formula, system, method, remark, "surface energy (mean of both faces, relative to the crystal and free H2O at 0 K) [J/m2]"
"free-standing Hf₀.₅Zr₀.₅O₂ slab (parent phase: non-polar orthorhombic Pbcn, orientation: (101), cation layers: 8)", "indices defined for lattice constants 4.9, 5.7, 5.2 Å, hafnium and zirconium occupying alternate planes, double-sided adsorption with 2 H₂O per side in a 41 Å² cell", PBEsol on r²SCAN+rVV10 geometries, the same calculation in r2SCAN+rVV10 missed its lab check; it may have no barrier to the lower form; only metastable, 0.24